DFT results

amorphous Ga-Zn oxide (Ga:Zn = 2:1), O atom (of a hydroxyl; neighbours Ga at 1.99 Å (which has 5 O), Ga at 2.01 Å (5 O); H at 0.966 Å; 0.97 Å from the defect) at interstitial H (charge -1; as a hydroxyl; nearest metals Ga at 2.5 Å, Ga at 2.5 Å, Ga at 2.6 Å, Ga at 3.0 Å and Ga at 3.1 Å) | r2SCAN meta-GGA (remark: not checked against measurements; a learned potential made the glass; metals trap two of the electrons; includes a lasting rearrangement of the glass; without the cell's charged background, about 0.2 eV higher per unit of positive charge; with the core hole its sign may differ) | initial-state O 1s core-level binding energy shift relative to the O average in the defect-free film: -0.14 eV | initial-state contribution to the O 1s binding energy shift, referenced to the same atom with no defect present: 0.46 eV